Simulation summary

PET-OMat-S (machine-learned potential) run on monoclinic ordered TiS1.25Te0.25Se0.5 [Cm] finished: bulk modulus = 41 GPa
DFT-PBE run on cubic Ba3SiS [Pm-3m] finished: bulk modulus = 27 GPa
DFT-PBEsol run on BeCdHgSe3 [P3m1] finished: bulk modulus = 55 GPa
DFT-PBE run on trigonal ScGaAlN3 [P3m1] finished: bulk modulus = 215 GPa
rigid-ion Morse (force field) run on orthorhombic Sr3Ni2O5 [Immm] (remark: doubtful: it relaxed to a cell whose proportions differ from the given one's by over 8%) finished: bulk modulus = 89 GPa
rigid-ion Morse (force field) run on monoclinic MgSiO3 (magnesium metasilicate) [C2/m] finished: bulk modulus = 145 GPa; vs observed: MgSiO3 (bridgmanite (perovskite)): bulk modulus 253 GPa (polycrystal, 298 K, adiabatic, Brillouin scattering)
SevenNet-0 (machine-learned potential) run on trigonal Pt2Pd3Ge2Si3 [P3m1] (remark: doubtful: it relaxed to a cell whose proportions differ from the given one's by over 8%) finished: bulk modulus = 116 GPa
MACE-MPA-0 (machine-learned potential) run on monoclinic CoAg2Cu [P2/m] finished: bulk modulus = 116 GPa
DFT-PBEsol run on cubic ordered InSb0.25P0.75 [P-43m] finished: bulk modulus = 59 GPa
DFT-PBEsol run on rhombohedral LiOsO3 (lithium osmate) [R-3c] finished: bulk modulus = 188 GPa
PET-OMat-S (machine-learned potential) run on orthorhombic RhNiCuAl3 [Amm2] finished: bulk modulus = 152 GPa
SevenNet-l3i5 (machine-learned potential) run on orthorhombic Ti3NbSi8 [C222] finished: bulk modulus = 162 GPa